Calculated properties

r2SCAN+SOC predicts that RhPt2Zn (Cmmm) (-1.5% biaxial strain in the (001) plane) has a density of states within about 0.2 eV of the Fermi level of 0.752 states/eV per atom, a mean Fermi velocity of 4.870 10⁵ m/s and a mean in-plane stress, positive in tension of -6.576 GPa.

HSE06 gives Zr2AgAl (Pmmm) a density of states within about 0.2 eV of the Fermi level of 0.565 states/eV per atom and a mean Fermi velocity of 5.097 10⁵ m/s.

LDA predicts that antiperovskite Mn4N (Pm-3m) has a density of states within about 0.2 eV of the Fermi level of 1.426 states/eV per atom, a spin polarisation near the Fermi level of 16.77 % and a largest spin moment on one atom of 3.136 μB. Experimentally, Mn4N (Pm-3m) has an ordered moment of 3.7 μB (for Mn, 300 K, corner Mn site, neutron diffraction).

revTPSS gives NiGe (P213) (remark: doubtful: the average over energy may be far from the value at the Fermi level itself, and can even change the other way) a density of states within about 0.2 eV of the Fermi level of 0.413 states/eV per atom.